Task: estimate the r2SCAN result for an O atom (bonded to 2 In and 1 Zn; to 3 In and 1 Zn without the defect; 2.92 Å from the defect) at interstitial H (charge -1; as a hydroxyl; nearest metals In at 2.6 Å, Zn at 2.7 Å, In at 2.7 Å, Ga at 3.0 Å and Ga at 3.1 Å) in amorphous InGaZnO4 of low density (4.75 g/cm³) (remark: such values missed their lab check; a learned potential made the glass; metals trap two of the electrons, and in HSE06 such forms are almost never as stable as charge +1; the sign means little, as η is near 1).
Answer: NQCC C_Q for ¹⁷O 4.74 MHz and quadrupole asymmetry parameter η 0.91

Task: estimate the r²SCAN with semicore states result for an O atom (bonded to 3 In and 1 Zn at 2.00 to 2.26 Å) in amorphous In-Ga-Zn oxide (In:Ga:Zn = 4:2:3) (defect-free, quenched sample 4) (remark: such values missed their lab check; a learned potential made the glass).
Answer: NQCC C_Q for ¹⁷O -3.39 MHz

Q: What does HSE06 on r²SCAN geometries give for an O atom (bonded to 4 Zn; 3.61 Å from the defect) at interstitial H (charge +1; as a hydroxyl; nearest metals Zn at 2.4 Å, Zn at 2.4 Å, Zn at 2.4 Å, Zn at 2.5 Å and Zn at 2.5 Å) in amorphous In-Zn mixed oxide with a molar In-to-Zn ratio of 1:5 (remark: such values missed their lab check; a learned potential made the glass)?
A: The NQCC C_Q for ¹⁷O is -2.61 MHz.

Task: estimate the HSE06 on r²SCAN geometries result for an O atom (bonded to 3 In; 3.55 Å from the defect) at interstitial H (charge +1; as a hydroxyl; nearest metals In at 2.4 Å, Zn at 2.5 Å, In at 2.6 Å, Zn at 2.9 Å and In at 3.2 Å) in amorphous In-Zn mixed oxide with a molar In-to-Zn ratio of 5:1 (remark: such values missed their lab check; a learned potential made the glass).
Answer: NQCC C_Q for ¹⁷O 6.11 MHz

Q: What does r2SCAN give for an O atom (bonded to 3 In and 1 Zn at 1.89 to 2.22 Å) in In-Ga-Zn oxide (amorphous, 2:1:1 metal atomic ratio) (pristine, quenched model 5) (remark: such values missed their lab check; a learned potential made the glass)?
A: The NQCC C_Q for ¹⁷O is 1.60 MHz and the quadrupole asymmetry parameter η is 0.81.

Q: What does HSE06 on r²SCAN geometries give for an O atom (bonded to 3 Ga at 1.87 to 1.91 Å) in Ga$_2$O$_3$ in the amorphous state (pristine, quenched model 3) (remark: such values missed their lab check; a learned potential made the glass)?
A: The NQCC C_Q for ¹⁷O is 6.05 MHz.

Q: What does HSE06 on r²SCAN geometries give for an O atom (bonded to 2 In and 1 Zn at 1.90 to 2.08 Å) in amorphous In-Ga-Zn oxide (In:Ga:Zn = 5:1:3) (defect-free, quenched sample 3) (remark: such values missed their lab check; a learned potential made the glass)?
A: The NQCC C_Q for ¹⁷O is 3.57 MHz.

Task: estimate the LAK on r²SCAN geometries result for an O atom (bonded to 1 Ga and 2 Zn; to 1 Ga and 3 Zn without the defect; 2.88 Å from the defect) at an O vacancy (charge +2; the missing O was bonded to 1 In and 2 Ga; nearest metals Ga at 2.6 Å, In at 2.7 Å, Ga at 2.8 Å, Zn at 3.3 Å and Ga at 3.3 Å) in In-Ga-Zn oxide (amorphous, 2:1:2 metal atomic ratio) (remark: such values missed their lab check; a learned potential made the glass).
Answer: NQCC C_Q for ¹⁷O -2.70 MHz

Q: What does LAK on r²SCAN geometries give for an O atom (bonded to 2 Ga and 1 Zn; 3.46 Å from the defect) at interstitial H (charge +1; as a hydroxyl; nearest metals Zn at 2.3 Å, In at 2.5 Å, Zn at 2.6 Å, In at 2.6 Å and In at 2.8 Å) in amorphous In-Ga-Zn oxide (In:Ga:Zn = 2:2:1) (remark: such values missed their lab check; a learned potential made the glass)?
A: The NQCC C_Q for ¹⁷O is 4.76 MHz.

Q: What does HSE06 on r²SCAN geometries give for an O atom (bonded to 3 Ga at 1.86 to 1.91 Å) in amorphous In-Ga mixed oxide with a molar In-to-Ga ratio of 1:2 (pristine, quenched model 2) (remark: such values missed their lab check; a learned potential made the glass)?
A: The NQCC C_Q for ¹⁷O is 6.85 MHz.

Q: What does HSE06 on r²SCAN geometries give for an O atom (bonded to 2 In and 1 Ga; 3.22 Å from the defect) at an O vacancy (charge 0; the missing O was bonded to 1 In, 2 Ga and 1 Zn; nearest metals Ga at 1.6 Å, In at 1.7 Å, Ga at 2.5 Å, Zn at 2.6 Å and In at 3.8 Å) in In-Ga-Zn oxide (amorphous, 1:2:1 metal atomic ratio) (remark: such values missed their lab check; a learned potential made the glass)?
A: The NQCC C_Q for ¹⁷O is 4.54 MHz.

Q: What does HSE06 on r²SCAN geometries give for an O atom (bonded to 3 In and 2 Zn; to 3 In and 1 Zn without the defect; 2.37 Å from the defect) at an O vacancy (charge 0; the missing O was bonded to 2 In and 2 Zn; nearest metals Zn at 2.1 Å, In at 2.3 Å, Zn at 2.3 Å, In at 2.5 Å and Zn at 2.9 Å) in amorphous In-Ga-Zn oxide (In:Ga:Zn = 5:1:6) (remark: such values missed their lab check; a learned potential made the glass; it may ionize in a larger cell)?
A: The NQCC C_Q for ¹⁷O is 2.19 MHz.

Task: estimate the LAK on r²SCAN geometries result for an O atom (bonded to 4 In; 2.67 Å from the defect) at interstitial H (charge -1; as H on metal; nearest metals In at 1.9 Å, In at 1.9 Å, In at 2.7 Å, In at 2.7 Å and In at 3.4 Å) in amorphous In2O3 (remark: such values missed their lab check; a learned potential made the glass; usually not the lowest form at this charge; includes a lasting rearrangement of the glass).
Answer: NQCC C_Q for ¹⁷O 3.43 MHz

Q: What does r2SCAN give for an O atom (bonded to 2 In, 1 Ga and 1 Zn; 2.85 Å from the defect) at interstitial H (charge -1; as a hydroxyl; nearest metals Zn at 2.5 Å, Zn at 2.5 Å, Zn at 2.6 Å, In at 2.7 Å and In at 2.7 Å) in amorphous In-Ga-Zn oxide (In:Ga:Zn = 2:1:3) (remark: such values missed their lab check; a learned potential made the glass; metals trap two of the electrons, and in HSE06 such forms are almost never as stable as charge +1; includes a lasting rearrangement of the glass)?
A: The NQCC C_Q for ¹⁷O is -1.57 MHz and the quadrupole asymmetry parameter η is 0.17.

Task: estimate the HSE06 on r²SCAN geometries result for an O atom (bonded to 4 Zn; 3.12 Å from the defect) at interstitial H (charge -1; as H on metal; nearest metals Zn at 1.7 Å, Zn at 1.7 Å, Zn at 2.6 Å, Ga at 2.6 Å and Zn at 3.4 Å) in amorphous Ga-Zn mixed oxide with a molar Ga-to-Zn ratio of 1:2 (remark: such values missed their lab check; a learned potential made the glass; usually not the lowest form at this charge).
Answer: NQCC C_Q for ¹⁷O -1.94 MHz

Task: estimate the r2SCAN result for an O atom (bonded to 2 In and 2 Zn at 1.95 to 2.21 Å) in In-Ga-Zn oxide (amorphous, 3:1:2 metal atomic ratio) (pristine, quenched model 3) (remark: such values missed their lab check; a learned potential made the glass).
Answer: NQCC C_Q for ¹⁷O 0.77 MHz and quadrupole asymmetry parameter η 0.70